Calculated properties

At the DFT-r2SCAN level, Y4Th2HfO12 [P-1] shows a heat of formation of -3.9 eV/atom.
At the DFT-r2SCAN level, RbCo₂F₇ [I4₁/amd] shows a heat of formation of -2.4 eV/atom.
According to DFT-r2SCAN, AgBiO₂ [P2₁/m] has a heat of formation of -0.9 eV/atom.
At the DFT-r2SCAN level, Pa₂FeSi₃ [Imm2] shows a heat of formation of -0.5 eV/atom.